Simulation summary

CrAsS2 (C2/m) by PBEsol (remark: doubtful: it relaxed to a cell whose proportions differ from the given one's by over 8%) -> formation energy from the elements -0.34 eV per atom